## β-Si<sub>3</sub>N<sub>4</sub> [P6<sub>3</sub>/m], chromium replacing silicon, ground-state structure at each charge state q
hybrid DFT (HSE06) results
remark: the supercell may bias an open shell's anisotropy; not checked against measurements
ΔE<sub>f</sub> (q = 0) at a hydrostatic volume change ΔV/V<sub>0</sub> = -1.5%: 110 meV
ΔE<sub>f</sub> (q = 0) at a hydrostatic volume change ΔV/V<sub>0</sub> = +1.5%: -109 meV
change in defect formation energy at -2% biaxial strain in the (001) plane for charge state 0: 150 meV
change in defect formation energy at +2% biaxial strain in the (001) plane for charge state 0: -198 meV
E<sub>form</sub>(ε = -1%) − E<sub>form</sub>(ε = 0), uniaxial σ ∥ [100], q = 0, lowest-energy orientation: 8 meV
E<sub>form</sub>(ε = +1%) − E<sub>form</sub>(ε = 0), uniaxial σ ∥ [100], q = 0, lowest-energy orientation: -50 meV